Computed values

compound; symmetry; case; functional; remark; result
AuAl; Cmcm; Ga substituting for Al, 1 in 12; TM; -; near-Fermi-level density of states (DOS, window half-width ≈ 0.4 eV) 0.260 states/eV per atom
MoW2NbSe8; #8; -; rVV10; -; near-Fermi-level density of states (DOS, window half-width ≈ 0.4 eV) 0.319 states/eV per atom
ScNiAl; P31m; Ga substituting for Al, 1 in 9; DFT (r2SCAN); doubtful: the cell's symmetry or starting geometry may have kept it from a lower structure; near-Fermi-level density of states (DOS, window half-width ≈ 0.4 eV) 0.668 states/eV per atom
Ni5MnSb; #123; Re_Mn, 1 in 4; DFT (r2SCAN); -; "near-Fermi-level density of states (DOS, window half-width ≈ 0.4 eV) 0.661 states/eV per atom; DOS spin polarization near E_F -1.83 %; total spin moment m_s of the cell 16.89 μB; largest on-site spin moment 3.796 μB"
PdTi3; #223; Nb_Ti, 1 in 24; BEEF-vdW; -; near-Fermi-level density of states (DOS, window half-width ≈ 0.4 eV) 1.326 states/eV per atom
Sr2Ag4GaSn3; C222; -; BEEF-vdW; -; near-Fermi-level density of states (DOS, window half-width ≈ 0.4 eV) 0.510 states/eV per atom
Ti3Ta2C5; #166; -; DFT (r2SCAN); -; near-Fermi-level density of states (DOS, window half-width ≈ 0.4 eV) 0.250 states/eV per atom
bcc iron; -; Pd_Fe, 3.12% Pd; DFT (r2SCAN); -; "near-Fermi-level density of states (DOS, window half-width ≈ 0.4 eV) 0.693 states/eV per atom; DOS spin polarization near E_F -61.39 %; total spin moment m_s of the cell 83.5 μB; largest on-site spin moment 2.884 μB"
ZnTi3N; #63; P_N, 1 in 6; HISS; -; near-Fermi-level density of states (DOS, window half-width ≈ 0.4 eV) 0.377 states/eV per atom
AgTi2; #139; Bi_Ag, 1 in 9; r2SCAN+SOC; -; near-Fermi-level density of states (DOS, window half-width ≈ 0.4 eV) 0.834 states/eV per atom
V2CoGa; P4/mmm; -; DFT (PBEsol); -; near-Fermi-level density of states (DOS, window half-width ≈ 0.4 eV) 1.099 states/eV per atom
MoIr4Cu3Al4; C2; -; DFT (r2SCAN); -; near-Fermi-level density of states (DOS, window half-width ≈ 0.4 eV) 0.454 states/eV per atom